ZnInGaO4 (R3m), interstitial Mg, ordered model, charge +2, no free-carrier scattering, 1e20 defects/cm³, 300 K, relaxation-time approximation by HSE06 (partly with r2SCAN force constants) + T-matrix and Boltzmann transport (remark: the same calculation in r2SCAN missed its lab check on dopants that give free carriers; the defect's scattering is probably a little low; the real, disordered material conducts heat much less well) => mean free path below which phonons carry 50% of the heat 250 nm